When chlorine substituted on an Mo site at the coincidence interface of tetragonal MoSi2(110) with O-terminated low (α) quartz SiO2(0001) (solute coverage 1 atom per 1.59 nm², 9:7 coincidence cell, 19° rotation, SiO2 strained 4.4% and 4%) is calculated with r2SCAN (remark: not checked against measurements; an idealized interface, with no sites tried inside the SiO2; the partner has distorted; a lower, rearranged form isn't counted; the conductor would break within itself first; the fracture surfaces are metastable; the bare oxygen-rich face may have a lower form), the fracture-surface segregation energy of a substitutional solute relative to bulk MoSi2, solute on the MoSi2 side (negative if bound) is -8.69 eV.
We ran r2SCAN on an Si-site P substitution at the coincidence interface joining tetragonal MoSi2(110) to Si-terminated 3C-SiC(111) (solute coverage 1 atom per 0.71 nm², 4:9 coincidence cell, 0.1° rotation, SiC strained -2% and -2.3%) (remark: not checked against measurements; an idealized interface, with no sites tried inside the SiC) and found that its fracture-surface segregation energy of a substitutional solute relative to bulk MoSi2, solute on the MoSi2 side (negative if bound) is -0.40 eV.
When Cu-on-Mo substitution at the tetragonal-MoSi2(110)/Ti(0001) coincidence interface (one solute per 0.71 nm² of interface, lattice-matched at 4:9 surface cells with a 0.1° twist, mismatch strain of 2.8% and 2.5% taken up by Ti) is calculated with r2SCAN (remark: not checked against measurements; an idealized interface, with no sites tried inside the Ti; the conductor would break within itself first), the ΔE_seg^FS from substitutional bulk MoSi2 sites, solute on the Ti fracture surface (negative = bound) is -1.36 eV.